Simulation summary

crystal  system  theory  remark  result
parallel bilayer of GaSe-type AlS on PtS2 sliding from AbC AbbA to AbC BccB stacking  sites lettered from the bottom, anions in capitals, strained to a common lattice  DFT-LDA  not checked against measurements; the LDA lacks long-range dispersion  interlayer binding energy (in AbC AbbA stacking) 9.95 meV/Å²
Ge(100)-(2×1), with one Cl on each dimer atom  O atom (in O4Ru; bonded to Ru, and to 2 Ge of the surface) of reacted RuO4 (inserted into a surface bond), coverage 0.78 per nm²  r2SCAN ΔSCF on r2SCAN+rVV10 geometries  its lab check passed, but had no case like this; other products may be lower  O 1s binding energy (referenced to the vacuum level of the adsorbate-free surface, calibrated to one measured line) 537.06 eV
bare Si0.5Ge0.5(100), with buckled dimers (p(2×2))  one impact of a neutral 50 eV Ar atom, incident along the normal, on a line that passes 0.68 Å from Ge 4.4 Å below the top and 1.25 Å from Si 5.8 Å below the top, slab at 0 K, depths below the host's highest atom, negative above it  r2SCAN molecular dynamics  one trajectory, not a mean  E_kin,slab(t = 0.8 fs) 0.00 eV; E_kin,slab(t = 5 fs) 0.00 eV; E_kin,slab(t = 9.2 fs) 0.00 eV; E_kin,slab(t = 13.4 fs) 0.01 eV; E_kin,slab(t = 17.7 fs) 0.04 eV; E_kin,slab(t = 22 fs) 0.18 eV
amorphous gallium zinc oxide with an atomic Ga:Zn ratio of 1:1  O atom (bonded to 2 Ga and 2 Zn; to 2 Ga and 1 Zn without the defect; 3.93 Å from the defect) at interstitial H (charge +1; as a hydroxyl; nearest metals Ga at 2.4 Å, Ga at 2.4 Å, Zn at 2.5 Å, Zn at 2.6 Å and Zn at 2.9 Å)  r²SCAN  such values missed their lab check; a learned potential made the glass  nuclear quadrupole coupling constant C_Q of ¹⁷O 2.51 MHz; electric field gradient asymmetry parameter 0.63
3C-SiC  zinc on the silicon site, 3C polytype, charge -1, spin 1/2, about C3v symmetry, nucleus: Si with 4 C at 1.88 to 1.89 Å, 3.43 Å from the atom with the most spin, mean of 3 alike  DD-PBE0 on HSE06 geometries  the isotropic part lacks core polarization  ²⁹Si isotropic hyperfine coupling constant 3.15 MHz; anisotropic ²⁹Si hyperfine constant b (A∥ = a + 2b) -0.27 MHz
bare Ir(111) surface  ordered monolayer of the alcohol C4H10O (R-OH → RO* + ½ H2, R = butyl), 4.49 molecules per nm², 2 per cell  rev-vdW-DF2  -  number of gauche dihedrals in the tail chains 0 per cell; ⟨N_bonds⟩ (molecule–surface) 1 per molecule; average O–Ir bond length (molecule–surface) 2.02 Å
SiH2(NHtBu)2 adsorbed on bare In0.5Ga0.5As(110)  coverage 0.51 per nm², intact  ωB97M-V//r2SCAN+rVV10  the same calculation in r2SCAN+rVV10 missed its lab check; the alloy is an ordered stand-in  ΔE_ads (negative means binding) -1.32 eV
Langmuir–Hinshelwood step (CH₃)₂NNH₂* + O* → CH₃N(CH₂)NH₂* + OH* on the (110) surface of Mo precovered with 10.7 O per nm²  1.12 nm² cell  rev-vdW-DF2  this method missed its lab check on clean surfaces' barriers; the layer has a lower arrangement that the search missed; the layer rearranges into a higher form than its reference, and a lower one may exist  transition-state energy relative to that on the clean surface, both referenced to the gas phase 1.04 eV
reaction NiCp2* → Ni(Cp)* + (Cp)* on Ni/Si-terminated NiSi(111) precovered with 5.2 CH3 per nm²  1.54 nm² cell  rev-vdW-DF2  a lower path, on which other bonds change too, may exist; DFT didn't follow the whole path; the saddle is mainly another motion than the bond's breaking  length of the breaking Ni-C bond in the transition state 2.21 Å; magnitude of the TS imaginary frequency with the slab atoms held fixed 84 1/cm; transition-state net Bader charge of the adsorbate -1.17 e; ZPE correction to Ea,fwd -0.10 eV
vacancy on the P site near the interface of HfO₂ and In-terminated InP (001)  2.0 Å into the InP from interface 2, the lower cation-terminated (001) face of InP against HfO2, at a site bonded to 4 In  TASK  one site in one model; includes a wider rearrangement of the stack; the same calculation in HSE06 missed its lab check  effective electron correlation energy, U_eff, of the defect in charge state +1 1.03 eV; effective electron correlation energy, U_eff, of the defect in charge state 0 0.18 eV; effective electron correlation energy, U_eff, of the defect in charge state -1 0.56 eV
cleavage of Al(CH₃)₃Cl* into Al(CH₃)₃* and Cl* on the Al/Cu-terminated (101) surface of θ-phase CuAl₂  -  RPBE//rev-vdW-DF2  only an estimate, as no saddle converged  activation barrier relative to the adsorbed reactant 0.09 eV
bare MgO(100) surface  surface Mg atom (bonded to 5 O, and to F of the adsorbate; 0.1 Å above the adsorbate-free surface's top heavy atom) beside reacted NF3 (split into FN (on Mg and O) and 2 × F (on Mg)), coverage 0.71 per nm²  r2SCAN+rVV10  other products may be lower  shortest Mg–O bond length 1.96 Å; maximum Mg–O bond length 2.46 Å; substrate–adsorbate bond distance d(Mg–F) 2.06 Å
Hf(NH₂)F₄* + H* → Hf(NH₂)F₃* + HF* on HfN(100) (Hf/N termination)  -  harmonic transition-state theory on RPBE//rev-vdW-DF2  a much lower path may exist; the path's real top is probably higher; probably too high; only an estimate, as no saddle converged; a reactant or product has no intact minimum  log10(kf/s⁻¹) at 200 °C, per site at unit coverages -32.4; log10(kf/s⁻¹) at 300 °C, per site at unit coverages -24.3; log10(kf/s⁻¹) at 400 °C, per site at unit coverages -18.6
reaction Al(EtCp)Cl* → AlCl* + (EtCp)* on Al-terminated Ni2Al3(10-11)  -  harmonic transition-state theory on r2SCAN+rVV10//rev-vdW-DF2  the same calculation in rev-vdW-DF2 missed its lab check on barriers; DFT didn't follow the whole path  log10 of the forward rate constant in s⁻¹ at 200 °C 6.8; log10 of the forward rate constant in s⁻¹ at 300 °C 8.0; log10 of the forward rate constant in s⁻¹ at 400 °C 8.9; log10 of the reverse rate constant in s⁻¹ at 300 °C, per site at unit coverages 2.2
transition state of the gas-phase abstraction Sc(MeCp)3 + OH → Sc(cyclo[C(CH2)CHCHCHCH])(MeCp)2 + H2O  doublet path  ωB97X-D3(BJ)  -  imaginary frequency ν‡ (absolute value) 1458 1/cm; r_Sc–O (extra reactant–reactant bond) 2.10 Å; Mayer bond index of the additional Sc–O bond joining the two reactants 0.64; overall charge on the first reactant's atoms by Hirshfeld (stockholder) partitioning 0.13 e; α minus β electron population on the first reactant's atoms 0.95
Ru(0001)-(2×2) with 0.25 ML of O in hcp sites  intact adsorbed SiMe3(OMe), coverage 0.99 per nm²  r2SCAN on r2SCAN+rVV10 geometries  -  WF after adsorption 4.07 eV